crystal  space group  functional  remark  result
PtSnBr6  R-3, no. 148  vdW-DF-cx  -  energy of formation -0.41 eV per atom
LiAuGeO4  Imma, no. 74  r2SCAN meta-GGA  -  volume 11.7 Å³ per atom
SrAuBi  P63mc, no. 186  r2SCAN meta-GGA  -  net moment 0.00 μB per atom
Rb3Ag2Cu2O8  P-1, no. 2  r2SCAN meta-GGA  -  net moment 0.07 μB per atom
LS2  C2, no. 5  r2SCAN meta-GGA  -  calculated band gap 5.56 eV
ScVB4  P6/mmm, no. 191  r2SCAN meta-GGA  -  volume 8.8 Å³ per atom
Ga(BH4)Cl2  P21/m, no. 11  r2SCAN+D4  -  energy of formation -0.44 eV per atom
CsAs4O6F  C2/m, no. 12  r2SCAN+rVV10  -  volume 17.6 Å³ per atom
CsAgBr3  I4/mmm, no. 139  r2SCAN+rVV10  -  volume 31.1 Å³ per atom
Ti3TaC2N2  R-3m, no. 166  r2SCAN meta-GGA  -  shear modulus 209 GPa; Young's modulus 507 GPa
In2TeS  Pmn21, no. 31  r2SCAN+rVV10  -  calculated band gap 1.13 eV
BeVO2(AsO4)  P1, no. 1  r2SCAN meta-GGA  -  net moment 0.00 μB per atom
Hf2Br6Cl  C2  mBJ  -  calculated excess of the least direct gap over the band gap in mBJ 0.05 eV
La3Rh3As4  I-43d, no. 220  r2SCAN meta-GGA  -  energy of formation -1.03 eV per atom
monoclinic double perovskite strontium cobalt tungstate  -  r2SCAN+U  -  net moment 0.00 μB per atom
CeNbN3  P21/m  HSE06 hybrid DFT  -  calculated band gap 2.10 eV
TaRu3Si  Cmcm, no. 63  DFT (PBE)  -  volume 14.4 Å³ per atom
CuSi2P3  Cc, no. 9  r2SCAN meta-GGA  -  volume 17.8 Å³ per atom
SrLaCrO4  I4mm, no. 107  DFT (PBE)  -  volume 13.4 Å³ per atom
Ca4BiBr5  C2/m  HSE06 hybrid DFT  -  calculated least direct gap 1.84 eV
AgAuO2  P21/c, no. 14  r2SCANh  -  net moment 0.00 μB per atom
Ho5O5Br3Cl2  P4/nmm, no. 129  r2SCAN+rVV10  -  shear modulus 34 GPa; Young's modulus 83 GPa
Co2CrCl6  Pnnm, no. 58  a study of an altermagnet's splitting in HSE06 (with r2SCAN+U+rVV10's k-mesh correction)  from a coarse k-mesh  mean altermagnetic splitting in HSE06 0.138 eV
ThMgSn  I4/mmm, no. 139  r2SCAN meta-GGA  -  shear modulus 42.1 GPa; Young's modulus 106 GPa